r2SCAN+SOC predicts that ordered ThNBr₀.₅Cl₀.₅ in #99 (1 + 1 superlattice) has an E_f of -2.4 eV/atom.
r2SCAN+rVV10 predicts that ordered SnS₀.₂₅Se₀.₂₅Te₀.₅ in #6 has an E_f of -0.4 eV/atom.
PET-OMat-S (machine-learned potential) gives ScGaAlN₃ in #107 an E_f of -1.0 eV/atom.
LDA predicts that In2AlAs2Sb in Imm2 (remark: doubtful: it includes the strain energy of another functional's geometry) has an E_f of -0.2 eV/atom.
PBE predicts that PtNiSi₂ in #31 has an E_f of -0.6 eV/atom.
rev-vdW-DF2 gives a sheet of GeBi₂Te₄ an E_f of -0.1 eV/atom.
PBE gives AuSn₂Sb₂ in #41 (1 + 1 superlattice) an E_f of 0.0 eV/atom.
WC gives TaNb₂N₃ in #8 (remark: doubtful: it includes the strain energy of another functional's geometry) an E_f of -1.3 eV/atom.